Simulation summary

orthorhombic NbWMo₂Ge₈ (Pmmm), +2% [100] uniaxial strain / DFT-LDA / D(E) averaged from about 0.4 eV below to about 0.4 eV above E_F 0.298 states/eV per atom
trigonal As₃Al₃N₄Sb₂ (P3m1) / DFT-LDA / D(E) averaged from about 0.4 eV below to about 0.4 eV above E_F 0.364 states/eV per atom